bare Rh(111), C atom (bonded to H and 2 C, and to Rh of the surface; one of 4 alike) of intact adsorbed benzotriazole, coverage 1.01 per nm²; r²SCAN ΔSCF on r²SCAN+rVV10 geometries (remark: not checked against measurements); core-level C 1s binding-energy shift (relative to C bonded to H and 2 C in gaseous benzotriazole, a mean over 4 such atoms, after adding the adsorbate-free surface's work function): -1.14 eV; initial-state part of the C 1s shift (relative to C bonded to H and 2 C in gaseous benzotriazole, a mean over 4 such atoms, after adding the adsorbate-free surface's work function): 1.58 eV; final-state (screening) part of the C 1s shift (relative to C bonded to H and 2 C in gaseous benzotriazole, a mean over 4 such atoms, after adding the adsorbate-free surface's work function): -2.72 eV
gaseous Ge(NHMe)4, name: tetrakis(methylamino)germane; G0W0@ωB97X-D3(BJ)//ωB97X-D3(BJ); vertical ionization energy from occupied level 1 (counted from the HOMO, degenerate levels as one): 8.6 eV; vertical ionization energy from occupied level 2 (counted from the HOMO, degenerate levels as one): 9.1 eV; vertical ionization energy from occupied level 3 (counted from the HOMO, degenerate levels as one): 10.0 eV; vertical ionization energy from occupied level 4 (counted from the HOMO, degenerate levels as one): 11.6 eV; vertical ionization energy from occupied level 5 (counted from the HOMO, degenerate levels as one): 12.3 eV; vertical ionization energy from occupied level 6 (counted from the HOMO, degenerate levels as one): 13.5 eV